{"compound": "cubic NaCaCdAs", "space_group": "F-43m", "method": "HSE", "remark": "doubtful: the k-points may have missed a band edge, or a crossing of bands", "calculated smallest valence-to-conduction band gap at the same k-point [eV]": 0.212}
{"compound": "hexagonal Li6AsP", "space_group": "P-6m2", "method": "HSE", "calculated smallest valence-to-conduction band gap at the same k-point [eV]": 2.791}
{"compound": "Cs2GeCl5Br", "space_group": "I4mm", "system": "+1.6% uniaxial strain along [110], other dimensions held", "method": "r²SCAN", "calculated smallest valence-to-conduction band gap at the same k-point [eV]": 2.201}
{"compound": "monoclinic ZnIn2Te2Se2", "space_group": "C2", "method": "TASK", "calculated smallest valence-to-conduction band gap at the same k-point [eV]": 1.820}
{"compound": "cubic LiNbPtCd", "space_group": "F-43m", "method": "WC", "calculated smallest valence-to-conduction band gap at the same k-point [eV]": 0.851}
{"compound": "NaSbSe2", "space_group": "R-3m", "method": "HSE", "calculated smallest valence-to-conduction band gap at the same k-point [eV]": 1.456, "experiment": "NaSbSe2 (Fm-3m): band gap 1.3 eV (298 K, approximate)"}
{"compound": "cubic K2SnWO6", "space_group": "Fm-3m", "method": "r2SCAN50", "calculated smallest valence-to-conduction band gap at the same k-point [eV]": 7.912}
{"compound": "trigonal KScS2", "space_group": "P-3m1", "method": "HSE", "calculated smallest valence-to-conduction band gap at the same k-point [eV]": 3.377}
{"compound": "tetragonal Si5GeSn4", "space_group": "I-4m2", "system": "at 8 GPa", "method": "HSE", "calculated smallest valence-to-conduction band gap at the same k-point [eV]": 0.688}
{"compound": "gamma-nitrate of potash", "system": "+0.5% biaxial strain in the (10-10) plane", "method": "r2SCAN+D3(BJ)", "calculated smallest valence-to-conduction band gap at the same k-point [eV]": 3.523}
{"compound": "MgCdZn4Se2Te4", "space_group": "C222", "method": "HSE", "calculated smallest valence-to-conduction band gap at the same k-point [eV]": 2.072}
{"compound": "cubic MgHfIrTl", "space_group": "F-43m", "method": "HSE", "calculated smallest valence-to-conduction band gap at the same k-point [eV]": 1.528, "directionally averaged hole effective mass (harmonic mean) [mₑ]": 0.460, "G_Hill [GPa]": 36.58, "Hill-averaged Young's modulus [GPa]": 101.3, "C11 [GPa]": 157.4, "C12 [GPa]": 140.6}